{"compound": "antiperovskite tetramanganese nitride", "space_group": "Pm-3m", "lab value": "saturation moment per atom = 0.2 μB", "method": "r2SCAN+rVV10", "magnetic moment [μB per atom]": 2.81}
{"compound": "BrOSr", "space_group": "C2/m", "system": "at 1.5 GPa", "method": "PET-MAD-S 1.6+D3(BJ) (machine-learned potential)", "remark": "without LO-TO splitting", "highest optical phonon frequency at Γ [cm⁻¹]": 877}
{"compound": "AgAuLaPd", "space_group": "Pmmm", "system": "constrained to the LaRhPdAu lattice", "method": "hybrid DFT (HSE06)", "computed bandgap energy [eV]": 0.00}
{"compound": "BeZnS2", "space_group": "Pmc21", "method": "HSEsol", "computed bandgap energy [eV]": 4.24}
{"compound": "O4SiSn", "space_group": "I-4", "system": "biaxially strained by +4.5% in the (001) plane", "method": "HSE06+BSE", "binding energy of the first direct exciton [eV]": 1.556, "lowest bright exciton energy [eV]": 4.025, "RI at 589 nm (incl. excitons)": 1.682}
{"compound": "B6Sb5P", "space_group": "P31m", "method": "DFT (r2SCAN)", "remark": "without LO-TO splitting", "highest optical phonon frequency at Γ [cm⁻¹]": 688}
{"compound": "BaNi2Si2", "space_group": "C2/m", "method": "rSCAN", "remark": "doubtful: it includes the strain energy of another functional's geometry", "heat of formation [eV per atom]": -0.56}
{"compound": "Cd2S4Th", "space_group": "Cmmm", "method": "DD-RSH-CAM+SOC", "computed min. direct gap [eV]": 1.621}
{"compound": "Ti2Pt2Ni2InAl", "space_group": "P-4m2", "system": "+1% uniaxial strain along [001]", "method": "DFT (r2SCAN)", "electronic density of states near the Fermi level (within about 0.2 eV) [states/eV per atom]": 0.771}
{"compound": "B19 IrW", "system": "biaxially strained by +1.5% in the (100) plane", "method": "optB88-vdW", "remark": "without LO-TO splitting", "highest optical phonon frequency at Γ [cm⁻¹]": 177}
{"compound": "InPd3", "space_group": "Pm-3m", "system": "biaxially strained by +1.5% in the (111) plane", "method": "DFT (r2SCAN)", "lowest q = 0 optical phonon frequency ν_opt (minus sign if imaginary) [cm⁻¹]": 110.5}
{"compound": "Ca4ScTe6Y", "space_group": "C2/m", "method": "MACE-MPA-0 (machine-learned potential)", "remark": "without LO-TO splitting", "highest optical phonon frequency at Γ [cm⁻¹]": 182}
{"compound": "Cu2O2Sr", "space_group": "I41/amd", "method": "DFT (PBEsol)", "remark": "without LO-TO splitting", "highest optical phonon frequency at Γ [cm⁻¹]": 612}
{"compound": "Lu2PdAg", "space_group": "P4/mmm", "system": "+1.5% uniaxial strain along [110]", "method": "hybrid DFT (HSE06)", "lowest q = 0 optical phonon frequency ν_opt (minus sign if imaginary) [cm⁻¹]": 60.83}
{"compound": "CdHgS8Sb4", "space_group": "C2/m", "method": "PBEsol+D3(BJ)", "remark": "doubtful: it includes the strain energy of another functional's geometry", "heat of formation [eV per atom]": -0.39}
{"compound": "Al2Ga3Sc", "space_group": "P-3m1", "method": "DFT (PBEsol)", "lowest q = 0 optical phonon frequency ν_opt (minus sign if imaginary) [cm⁻¹]": 86.09, "ab-plane electron-phonon resistivity at 300 K [μΩ cm]": 17.39, "c-axis electron-phonon resistivity at 300 K [μΩ cm]": 32.78, "EPC constant λ": 0.312, "electron mean free path λ (300 K) [nm]": 12.31}
{"compound": "Cd2Sn2As2BiSb", "space_group": "C2", "system": "-1.2% uniaxial strain along [100]", "method": "DFT (r2SCAN)", "atomic volume [Å³/atom]": 32.1}
{"compound": "F4O2Rb2W", "space_group": "C2/m", "method": "r2SCAN+D3(BJ)", "atomic volume [Å³/atom]": 16.3}
{"compound": "AsCs2Li4Sb", "space_group": "Pmm2", "method": "HSEsol+SOC", "remark": "without LO-TO splitting", "highest optical phonon frequency at Γ [cm⁻¹]": 442}
{"compound": "MgPb3Se6Sn2", "space_group": "P3m1", "method": "PET-OMAD-S (machine-learned potential)", "shear modulus (VRH average) [GPa]": 24.62, "isotropic Young's modulus in the Voigt–Reuss–Hill (VRH) scheme [GPa]": 63.71, "C11 [GPa]": 80.03, "C12 [GPa]": 31.43, "C13 [GPa]": 41.65, "C33 [GPa]": 73.96}
{"compound": "CsFrI6KLa", "space_group": "F-43m", "method": "r2SCAN+D3(BJ)", "remark": "doubtful: the cell and its end members may not have kept one structure", "enthalpy of mixing ΔH_mix from the Fm-3m end members Fr2KLaI6 and Cs2KLaI6 [meV/atom]": -0.015}
{"compound": "GaIn3Se4", "space_group": "R3m", "method": "DFT (LDA)", "remark": "doubtful: the gap is so narrow that the bands may be inverted", "mh* (harmonic average over directions) [m_0]": 0.085}
{"compound": "BiCuZn", "space_group": "F-43m", "method": "DFT (r2SCAN)", "heat of formation [eV per atom]": 0.12}
{"compound": "CuNiRhZr", "space_group": "Pmmm", "system": "+4.5% axial strain in the [001] direction", "method": "DFT (r2SCAN)", "lowest q = 0 optical phonon frequency ν_opt (minus sign if imaginary) [cm⁻¹]": 135.4}
{"compound": "CuMgSi", "space_group": "P4/nmm", "method": "PET-OMAD-S (machine-learned potential)", "remark": "without LO-TO splitting", "highest optical phonon frequency at Γ [cm⁻¹]": 328}
{"compound": "Ga3Al3N5As", "space_group": "P3m1", "method": "DFT (PBEsol)", "atomic volume [Å³/atom]": 12.4}
{"compound": "Co2Fe", "space_group": "C2/c", "method": "hybrid DFT (HSE06)", "computed bandgap energy [eV]": 0.00}
{"compound": "RuIr5", "space_group": "Cmmm", "system": "+2% biaxial strain in the (001) plane", "method": "DFT (PBEsol)", "electronic density of states near the Fermi level (within about 0.2 eV) [states/eV per atom]": 0.899, "energy difference ΔE with respect to the unstrained lattice [meV/atom]": 22.49, "mean biaxial stress (tension positive) [GPa]": 12.46}
{"compound": "PtNiGeSi", "space_group": "Pmm2", "system": "at 7.5 GPa", "method": "SOGGA", "lowest q = 0 optical phonon frequency ν_opt (minus sign if imaginary) [cm⁻¹]": 145.2}
{"compound": "BaBr2CaF2", "space_group": "P4mm", "method": "PET-MAD-S 1.6 (machine-learned potential)", "C44 [GPa]": 21.75, "Poisson's ratio (Voigt–Reuss–Hill average)": 0.281, "longitudinal sound speed in the polycrystalline material [km/s]": 3.724, "S-wave velocity of the polycrystalline material [km/s]": 2.054, "elastic Debye temperature θD [K]": 241.4}
{"compound": "AgB2Ir2Sc", "space_group": "Cmmm", "method": "optB86b-vdW", "remark": "doubtful: it includes the strain energy of another functional's geometry", "heat of formation [eV per atom]": -0.25}
{"compound": "Hg5MgS2Te4", "space_group": "P3m1", "method": "MACE-MPA-0 (machine-learned potential)", "atomic volume [Å³/atom]": 33.4}